{"compound": "cubic Rb3NiH6", "space_group": "Fm-3m", "method": "N12", "bulk elastic modulus [GPa]": 20}
{"compound": "tetragonal AgHg2GaS4", "space_group": "I-42m", "method": "GGA-PBEsol", "volume per atom [Å3/atom]": 23.4}
{"compound": "trigonal Ta2W4C3N3", "space_group": "P3m1", "method": "GGA-PBEsol", "DOS within ~0.4 eV of E_F [states/eV per atom]": 0.247, "Hill shear modulus [GPa]": 239.7, "Young's modulus (Voigt–Reuss–Hill average) [GPa]": 594.5, "elastic modulus C11 [GPa]": 686.0, "elastic modulus C12 [GPa]": 229.8, "elastic modulus C13 [GPa]": 188.3}
{"compound": "monoclinic AgAlTiS4", "space_group": "C2", "method": "rSCAN", "remark": "doubtful: it includes the strain energy of another functional's geometry", "ΔE_f [eV atom⁻¹]": -1.05}
{"compound": "rhombohedral Cr2Co3Sn2", "space_group": "R3m", "method": "v2-sregTM", "computed bandgap energy [eV]": 0.00}
{"compound": "CdZn7Se8", "space_group": "P3m1", "method": "r²SCAN", "volume per atom [Å3/atom]": 23.5}
{"compound": "In5N4P", "space_group": "R3m", "method": "HSE", "computed bandgap energy [eV]": 0.00}
{"compound": "trigonal Cs6OSe2", "space_group": "P-3m1", "system": "under an applied pressure of 1 GPa", "method": "mBEEF", "volume per atom [Å3/atom]": 38.5}
{"compound": "orthorhombic K2Ag2TiSe4", "space_group": "C222", "method": "SevenNet-l3i5+D3(BJ) (machine-learned potential)", "remark": "without LO-TO splitting", "maximum zone-center phonon frequency (no LO-TO splitting) [cm^-1]": 301}
{"compound": "LuScGa2O6", "space_group": "P-3", "method": "r²SCAN", "volume per atom [Å3/atom]": 11.4}
{"compound": "orthorhombic La2OsRhSi4", "space_group": "Amm2", "system": "uniaxial strain ∥ [100]: -2%", "method": "GGA-PBEsol", "volume per atom [Å3/atom]": 18.5}
{"compound": "tetragonal VMoTaO6", "space_group": "P42nm", "method": "LAK", "remark": "not the ground state; doubtful: it includes the strain energy of another functional's geometry", "ΔE_f [eV atom⁻¹]": -2.62}